Within r2SCAN meta-GGA, Si: silicon with 1 O and 1 H added, and 1 Si removed, in charge state −1, structure 4f18a9 is found to have an E − E_start of -1.47 eV.